When bond scission in SiH$_{3}$CH$_{3}$* to give CH$_{3}$* and SiH$_{3}$* on Si-terminated CoSi$_{2}$(111) with a pre-existing Cl adlayer of 9.9 atoms per nm² (slab area 1.12 × 10⁻¹⁴ cm² per cell) is calculated with RPBE//rev-vdW-DF2 (remark: the layer has a lower arrangement that the search missed; the surface itself rearranges; may include a further rebuilding of the surface; no saddle, and the path may rise further), the apparent activation energy along the proposed path, relative to the reactant in the gas phase is 3.57 eV.
When the loss of one F atom from adsorbed RhF$_{6}$ to the Rh(111) surface, leaving RhF$_{5}$* and F*, at an oxygen precoverage of 9.9 atoms per nm² (slab area 1.01 × 10⁻¹⁴ cm² per cell) is calculated with RPBE//rev-vdW-DF2 (remark: the barrier may be too high, as the path starts above the reactants' lowest state; the layer rearranges into a higher form than its reference, and a lower one may exist; the search may have missed a lower arrangement of the layer; any barrier to entering the layer is left out; no saddle was found on the path), the apparent activation energy along the proposed path, relative to the reactant in the gas phase is 0.44 eV.